With PBEsol+DMFT, we obtain for PrNiGe (space group P63/mmc, #194) a largest local d moment surviving at long times in the paramagnet of 0.110 Bohr magnetons, a max. d-shell μ_inst of 1.022 Bohr magnetons and a ratio of the quasiparticle effective mass to the band mass of 1.218.
Calculations on Cu2CoAl3 (space group P4/mmm) with PBEsol+DMFT yield a largest local d moment surviving at long times in the paramagnet of 0.302 Bohr magnetons, a max. d-shell μ_inst of 1.319 Bohr magnetons and a ratio of the quasiparticle effective mass to the band mass of 1.434.
With PBEsol+DMFT, we obtain for CrRh4 (space group I4/m, #87) ((001) plane strained biaxially by -3%) a largest local d moment surviving at long times in the paramagnet of 1.549 Bohr magnetons, a max. d-shell μ_inst of 2.593 Bohr magnetons and a ratio of the quasiparticle effective mass to the band mass of 1.906.
With PBEsol+DMFT, we obtain for CoPdCu4Zn6 (space group I4/mmm, #139) a largest local d moment surviving at long times in the paramagnet of 0.313 Bohr magnetons, a max. d-shell μ_inst of 1.352 Bohr magnetons and a ratio of the quasiparticle effective mass to the band mass of 1.250.